Simulation summary

Within r²SCAN+rVV10 with HSE06 band edges, the HfSe₂ (0001)/WSe₂ (0001) heterointerface is found to have a band offset VBM(film) − VBM(substrate) of -0.727 eV and a band offset CBM(film) − CBM(substrate) of -1.14 eV. Within r²SCAN+rVV10 with HSE06 band edges, the Li₂CeP₂ (0001)/GaAs (111)A heterointerface, coincidence cell 2 is found to have a band offset VBM(film) − VBM(substrate) of -0.819 eV and a band offset CBM(film) − CBM(substrate) of -0.689 eV.